Calculated properties

With HSE06, we obtain for an N vacancy with added H near the interface of Al2O3 on GaN(0001) (4.1 Å into the GaN from interface 1, the Ga face, (0001), of GaN against Al2O3) (remark: one site in one model; the passivant doesn't stay bonded at the defect; its depth differs with its charge; this method missed its lab check) an isotropic hyperfine coupling constant A_iso of the 69Ga nucleus with the most spin density, charge state +3 of 280.6 MHz.

With HSE06, we obtain for an As vacancy near the interface of Al2O3 on As-terminated GaAs(001) (6.5 Å into the GaAs from interface 1, the upper As-terminated (001) face of GaAs against Al2O3, at a site bonded to 4 Ga) (remark: one site in one model; the defect moves or rebonds away from this site; this method missed its lab check) an isotropic hyperfine coupling constant A_iso of the 69Ga nucleus with the most spin density, charge state -2 of -142.8 MHz.

Calculations on a V_O–F complex near the SiO2/polar Al0.25Ga0.75N interface (1.0 Å into the amorphous SiO2 from interface 1, the metal face, (0001), of Al0.25Ga0.75N against SiO2) with HSE06 (remark: one site in one model; this method missed its lab check) yield an isotropic hyperfine coupling constant A_iso of the 69Ga nucleus with the most spin density, charge state 0 of 3442.7 MHz.

Calculations on interstitial H near the interface of Si3N4 on the polar faces of GaN (3.7 Å into the GaN from interface 1, the Ga face, (0001), of GaN against Si3N4, bonded to 1 N at charge +1, bonded to 2 Ga at charge -1) with HSE06 (remark: one site in one model; the H stays a proton, with its electrons on the stack's own atoms; this method missed its lab check) yield an isotropic hyperfine coupling constant A_iso of the 69Ga nucleus with the most spin density, charge state 0 of 2033.9 MHz.

Calculations on a near-interface V_As in a pseudomorphic In0.5Al0.5As/In0.5Ga0.5As(001) heterostructure (3.7 Å into the In0.5Ga0.5As from interface 1, at a site bonded to 2 Ga + 2 In) with HSE06 (remark: one site in one model; this method missed its lab check) yield an isotropic hyperfine coupling constant A_iso of the 69Ga nucleus with the most spin density, charge state 0 of 1989.7 MHz.

With HSE06, we obtain for a near-interface V_As in a pseudomorphic In0.5Ga0.5As/InP(001) heterostructure (3.7 Å into the In0.5Ga0.5As from interface 1, at a site bonded to 2 Ga + 2 In) (remark: one site in one model; this method missed its lab check) an isotropic hyperfine coupling constant A_iso of the 69Ga nucleus with the most spin density, charge state 0 of 1913.8 MHz.